Simulation summary

Crystal; Space group; Functional; Result
GdPa2O6; Immm, orthorhombic; DFT (r2SCAN); "NN Pa–O separation 2.30 Å; NN Gd–O separation 2.39 Å"
NaCaYH6; P-6; DFT (r2SCAN); "NN Y–H separation 2.23 Å; NN Na–H separation 2.24 Å; NN Ca–H separation 2.29 Å"